rigid-ion Morse (force field) run on ordered Mg0.5Zn0.5O [Cmmm] finished: cell volume per atom = 12.4 Å^3/atom
PBEsol run on MgAlB4 [Immm], (100) surface, 6.1 Å film finished: electron work function = 4.65 eV
PBE run on ScGa3O6 [Cm], neutral Ga vacancy (site 2 of 3), 30-atom cell, from the pure elements (remark: doubtful: it includes the strain energy of another functional's geometry) finished: defect formation enthalpy ΔHf = 8.39 eV
PBE run on CoAgCu2 [P4/mmm], (110) surface, 3.8 Å film finished: surface energy per unit area = 1.29 J m⁻²
PBEsol run on In2GaAs2Sb [Imm2], (100) surface, 8.6 Å film finished: theoretical direct gap Eg,dir = 0.955 eV
r2SCAN run on Pt4GeSi [Cmmm], neutral Si-on-Ge antisite, 24-atom cell finished: mean outward relaxation of the nearest neighbours around the defect = -0.045 Å, maximum displacement of a host atom from its unrelaxed position = 0.048 Å
PBEsol run on Cu2Ti, slab model of the (001) surface, film thickness ~9 Å, plane indexed on the ordered lattice, Co replacing the outermost Cu atoms finished: electron work function = 4.32 eV
r2SCAN run on ZrGe3O8 [Immm], bismuth on the germanium site (site 2 of 2), 1 out of 6 (remark: doubtful) finished: total magnetization of the cell = 0.250 Bohr magnetons, highest spin moment of any atom = 0.056 Bohr magnetons
PBEsol run on IrScSi3(100) surface [I4mm], t_film = 6.1 Å finished: surface energy per unit area = 1.34 J m⁻²
PET-MAD-S 1.6 (machine-learned potential) run on In3AlSbAs3 [R3m], neutral arsenic-on-indium antisite defect, pure-element reservoirs, 32-atom supercell finished: defect formation enthalpy ΔHf = 1.75 eV
PET-OMat-S (machine-learned potential) run on RhRu2 [Cmcm] finished: formation energy per atom = 0.00 eV per atom
PBEsol0 run on BiSbBr6 [C2] (remark: doubtful: it includes the strain energy of another functional's geometry) finished: enthalpy of mixing ΔH_mix from the C2/m end members BiBr3 and SbBr3 = 0.196 meV/atom
PBEsol run on Al2RhIr(110) surface [P4/mmm], t_film = 10.5 Å finished: electron work function = 5.05 eV
RPBE run on ordered SnS0.5Se0.5(100) surface [Pmn21], t_film = 4.1 Å (remark: doubtful: it includes the strain energy of another functional's geometry) finished: surface energy per unit area = 0.01 J m⁻²
PBEsol run on KCsH2F4 [I422] finished: electron effective mass = 0.52 m_0
LDA run on RuLaSrBaO6 [R3] finished: magnetic moment per atom = 0.30 μB/atom
PBEsol run on ordered Si1.5Ge0.5C(100) surface [I-4m2], t_film = 4.9 Å finished: average nearest-neighbor distance = 1.950 Å, z_max − z_min of the slab's atomic positions = 4.647 Å, minimum interatomic distance = 1.823 Å
PBE run on CuO [P42/mmc], (101) surface, 5.1 Å film finished: surface energy per unit area = 0.49 J m⁻²
PET-MAD-S 1.6 (machine-learned potential) run on Au3Na2KSb2 [R3m] finished: formation energy per atom = -0.43 eV per atom
PBEsol run on ordered Ge0.75Si0.25 [P3m1], neutral silicon vacancy defect, germanium-rich, 36 atoms/cell (remark: doubtful) finished: defect formation enthalpy ΔHf = 2.26 eV
PBEsol run on Zn2MgO3 [P3m1], neutral magnesium-on-zinc antisite defect (site 3 of 4), cell size N_atoms = 36 finished: mean outward relaxation of the nearest neighbours around the defect = -0.007 Å, maximum displacement of a host atom from its unrelaxed position = 0.018 Å
PBE run on ordered Ta0.5Nb0.5P [Imm2] finished: frequency of the lowest Γ-point optical mode (negative values denote imaginary frequencies) = 157.1 1/cm
PET-OMat-S (machine-learned potential) run on Ta2O5(010) surface [Cmmm], t_film = 6.5 Å finished: surface energy per unit area = 0.65 J m⁻²
PBEsol run on Al3NiPtTi [Amm2], magnesium on the titanium site, with 25% magnesium finished: D(E) averaged from about 0.4 eV below to about 0.4 eV above EF = 0.520 states/eV per atom
PBEsol run on In4N3Cl3(010) surface [Cm], t_film = 7.6 Å finished: EA = 5.29 eV
PW91 run on D0c AlPt3 finished: D(E) averaged from about 0.2 eV below to about 0.2 eV above EF = 0.492 states/eV per atom
CHGNet 0.3.0 (machine-learned potential) run on hcp Cs(0001) surface, t_film = 4.4 Å finished: surface energy per unit area = 0.01 J m⁻²
PBEsol run on Al3YN4(100) surface [C2/m], t_film = 19.8 Å finished: E_vac − E_VBM = 3.69 eV
PET-OMat-S (machine-learned potential) run on Al4PAsSb2 [R3m], germanium on the phosphorus site, 1 out of 4 finished: substitution energy E_sub = 1.26 eV
LDA run on SnSi2CGe2 [Imm2], (100) surface, 3.6 Å film finished: surface energy per unit area = 0.83 J m⁻²
HSE06@PBE run on NaLuO2 [I41/amd], (001) surface, 10.1 Å film finished: theoretical energy gap = 4.49 eV
LDA run on Co2MoB4 [Immm] finished: D(E) averaged from about 0.2 eV below to about 0.2 eV above EF = 0.254 states/eV per atom